Computed values

compound & symmetry & case & theory & remark & result \\
\hline
K3NaAg2SbBi & Imm2, No. 44 & - & HSE & - & volume per atom 34 Å³ per atom \\
C4H16B5NO11 & P1 & +1.5% biaxial strain in the (001) plane & r2SCAN+D3(BJ) & doubtful: the cell isn't fully relaxed & theoretical min. direct gap 6.128 eV \\
Cu2HgGeS3Se & Cm, No. 8 & - & AM05 & - & volume per atom 21 Å³ per atom \\
La2Zr2S7 & Fd-3m, No. 227 & - & r²SCAN & - & cell length a 13.00 angstrom; theoretical density 4.143 g/cm^3; mean NN distance 2.623 angstrom \\
La2HfRh4Sn3 & P-4m2, No. 115 & - & r²SCAN & - & volume per atom 22 Å³ per atom \\
CoSnNi6 & P4/mmm, No. 123 & - & r²SCAN & - & theoretical energy band gap 0.0 eV \\
wurtzite CdS & P63mc & +2% biaxial strain in the (10-10) plane, other dimensions held & GGA-PBEsol & - & lowest optical phonon frequency at Γ (imaginary shown as negative) 47.48 cm⁻¹ \\
MgSnS2 & P4/mmm, No. 123 & - & r²SCAN & - & theoretical density 4.020 g/cm^3; mean NN distance 2.774 angstrom \\
Ti2SiPTe2 & P-4m2 & - & DFT-LDA & - & average DOS within approximately ±0.2 eV of the Fermi level 0.346 states/eV per atom \\
RhPdAs & P4/nmm, No. 129 & - & HSE & without LO-TO splitting & ω_max(Γ) 297 cm⁻¹ \\
Ti2MnCdC & I4/mmm, No. 139 & on the lattice of Sc2MnCdC & HSE12s & - & total magnetic moment per atom 0.5 μB/atom \\
In2Zr2Se3S3 & Pm, No. 6 & - & DFT-LDA & doubtful: it includes the strain energy of another functional's geometry & E_form -0.9 eV/atom \\